Si on Ga's site with added H near the interface of Al2SiO5 on GaN(0001), 3.5 Å into the GaN from interface 1, the Ga face, (0001), of GaN against Al2SiO5 by HISS (remark: one site in one model; not checked against measurements) → H removal energy referenced to the free atom at E_F = E_v + E_g of GaN (positive if bound) 1.45 eV
BPSG with an atomic ratio B:P:Si = 3:2:14 (modeled as Si₂₈B₆P₄O₇₅), reaction Si-O + CH3OH → Si-OCH3 + H-O of one molecule with one Si-O bond, at one 1.64 Å bond picked for a low product, with the attacked Si bonded to 4 O, and the leaving O to 1 P and 1 Si at an angle of 137° to the bond by rev-vdW-DF2 on r2SCAN+rVV10 geometries (remark: not checked against measurements; the glass is a bond-switching model) → reactant complex energy with respect to the isolated molecule and the empty glass -0.55 eV
wurtzite AlN in P63mc, Fe on Al's site, charge -1, spin 2, about Cs symmetry, nucleus: Al with 4 N at 1.84 to 1.91 Å, 3.1 Å from the atom with the most spin, mean of 2 alike by DD-PBE0 on HSE06 geometries (remark: the isotropic part lacks core polarization) → isotropic component of the aluminum-27 hyperfine interaction 3.15 MHz, ²⁷Al anisotropic hyperfine constant b (A∥ = a + 2b) 0.64 MHz
ZB indium phosphide, Ta dopant on an In site (Ta_In), net spin 1 μB at charge +1 and 2 μB at charge 0 by HISS (remark: such values missed their lab check) → vertical emission energy for radiative capture of an electron by the defect in charge state +1 0.55 eV, optical ionization energy (vertical) for electron detrapping from charge 0 0.84 eV, vertical emission energy for radiative capture of a hole by the defect in charge state 0 0.89 eV, Franck-Condon photoionization energy for hole release from charge +1 1.18 eV